Simulation summary

a free-standing (001) film of 6 cation layers cut from monoclinic (P21/c) ZrO2 (2×1 cell, bare, doped with 1 Be for Zr and 1 O vacancy per 54 Å² cell, dopants in the outermost cation layer) was studied in LDA on r²SCAN+rVV10 geometries (remark: not checked against measurements), where its energy of solution per Be ion, wurtzite BeO taken up, monoclinic ZrO2 given off equals 0.664 eV per Be and its change in vacuum-level discontinuity on dopant incorporation (surface near the dopants minus remote surface) equals -0.27 eV.